[PBEsol on HSE06 geometries] 2H-AlN, (O_N–Sc_Al) defect complex, charge 0, spin 1/2, about C1 symmetry, nucleus: Al with 4 N at 1.87 to 1.90 Å, 5.28 Å from the atom with the most spin: quadrupole coupling eQVzz/h of ²⁷Al = 1.87 MHz, net spin on the atom (in its Voronoi cell) = 0.012 electrons